Calculated properties

compound, symmetry, case, theory, result
hexagonal FeCo2Ni, P-6m2, -, DFT (PBE), mean density of states in a window of roughly ±0.2 eV centred on EF 1.092 states/eV per atom; ⟨vF⟩ 2.528 10⁵ m/s; spin polarization P close to the Fermi level -67.87 %; maximum site-projected spin moment 2.440 Bohr magnetons
rock-salt SiC, Fm-3m, +1.2% uniaxial strain along [111], revPBE, mean density of states in a window of roughly ±0.2 eV centred on EF 0.153 states/eV per atom; ⟨vF⟩ 5.046 10⁵ m/s